{"compound": "MnTiSb2O8", "space_group": "Cmmm", "system": "(130) surface, ending in half a plane of Sb over 2 O, from the bulk band edges", "method": "r²SCAN+U", "valence band maximum below the vacuum level [eV]": 5.2}